Within HSE, the neutral Ti vacancy in HfTiMoNi in P4mm (32-site supercell) is found to have a D(E) averaged from about 0.4 eV below to about 0.4 eV above EF of 0.605 states/eV per atom.
Sr2NiCuAs2 in P-6m2 was studied in HISS (remark: doubtful), where its D(E) averaged from about 0.4 eV below to about 0.4 eV above EF equals 0.201 states/eV per atom.
Within BLYP, a Mg atom occupying an In lattice site in SrScPt2In in I-4m2 (1 out of 5) is found to have a D(E) averaged from about 0.4 eV below to about 0.4 eV above EF of 0.666 states/eV per atom.
Within BEEF-vdW, a Pb atom occupying an In lattice site (next to 3 Cu, 6 In and 2 Ni) in NiCuIn3 in P3m1 (1 out of 18) is found to have a D(E) averaged from about 0.4 eV below to about 0.4 eV above EF of 0.300 states/eV per atom.
A Fe atom occupying a Co lattice site in HfCo6Si6 in P6/mmm (doped with 16.7% iron) was studied in DFT-LDA, where its D(E) averaged from about 0.4 eV below to about 0.4 eV above EF equals 0.741 states/eV per atom, its DOS spin polarization near EF equals -4.05 %, its net spin magnetization integrated over the cell equals 0.261 μ_B and its largest local magnetic moment (spin contribution) equals 0.192 μ_B.
Li substituting for Cu (next to 8 Cu and 4 Rh) in RhNiCu6 in P4/mmm (1 in 24) was studied in GGA-PBEsol, where its D(E) averaged from about 0.4 eV below to about 0.4 eV above EF equals 0.785 states/eV per atom.
Within HSE, a Cr atom occupying a Mo lattice site in NbMoAlC in P63mc (1 out of 8) is found to have a D(E) averaged from about 0.4 eV below to about 0.4 eV above EF of 0.354 states/eV per atom.
Within r²SCAN, Ba4Cu3AuAs4 in Imm2 is found to have a D(E) averaged from about 0.4 eV below to about 0.4 eV above EF of 0.130 states/eV per atom and a ΔE_mix vs. P63/mmc BaCuAs and P63/mmc BaAuAs of 4.746 meV atom⁻¹.
Within HSE, a Ga atom occupying a Si lattice site in Co3Si in I4/mcm (1 out of 8) is found to have a D(E) averaged from about 0.4 eV below to about 0.4 eV above EF of 0.244 states/eV per atom, a DOS spin polarization near EF of -9.06 %, a net spin magnetization integrated over the cell of 38.58 μ_B and a largest local magnetic moment (spin contribution) of 1.769 μ_B.
Within r²SCAN, Cd substituting for W in hexagonal WC in P-6m2 (1 in 18) is found to have a D(E) averaged from about 0.4 eV below to about 0.4 eV above EF of 0.198 states/eV per atom.
Within GGA-PBEsol, a neutral Ge interstitial in AcMoGeO6 in P312 (27-atom cell) (remark: doubtful) is found to have a D(E) averaged from about 0.4 eV below to about 0.4 eV above EF of 0.241 states/eV per atom, a DOS spin polarization near EF of 41.64 %, a net spin magnetization integrated over the cell of 2.608 μ_B and a largest local magnetic moment (spin contribution) of 1.347 μ_B.
Within HSE12, CdSnS2 in P4/mmm is found to have a D(E) averaged from about 0.4 eV below to about 0.4 eV above EF of 0.098 states/eV per atom.
HfGaAl2 in I4/mmm was studied in optPBE-vdW, where its D(E) averaged from about 0.4 eV below to about 0.4 eV above EF equals 0.310 states/eV per atom.
Pd7Cu4Ga in P-3m1 was studied in r2SCAN+rVV10, where its D(E) averaged from about 0.4 eV below to about 0.4 eV above EF equals 0.547 states/eV per atom.
Sr2MnReSi2 in P-4m2 was studied in GGA-PBEsol, where its D(E) averaged from about 0.4 eV below to about 0.4 eV above EF equals 0.738 states/eV per atom, its DOS spin polarization near EF equals 2.48 %, its arithmetic mean of the Voigt and Reuss shear moduli equals 22.50 GPa, its isotropic Young's modulus in the Voigt–Reuss–Hill (VRH) scheme equals 51.79 GPa, its largest local magnetic moment (spin contribution) equals 2.603 μ_B and its Poisson's ratio (Voigt–Reuss–Hill average) equals 0.151.
Within GGA-PBEsol, PtCu2Al2 in P3m1 is found to have a D(E) averaged from about 0.4 eV below to about 0.4 eV above EF of 0.333 states/eV per atom.